Computed values

Zn2SnO4 (P4122) doped to 3.1×10²¹ cm⁻³ with Ti on the Sn sublattice (25% of sites), periodic array of neutral dopants, at the undoped r2SCAN lattice, no spin-orbit coupling by TASK on r2SCAN geometries (remark: not checked against measurements) -> dopant-induced energy shift of the lowest-lying state split from the valence-band edge -0.013 eV, spectral weight carried by the lowest component of the split valence band maximum 63 %, doping-induced shift of the second-lowest sublevel of the split valence band edge 0.032 eV, spectral weight of the second-lowest VBM-derived level 33 %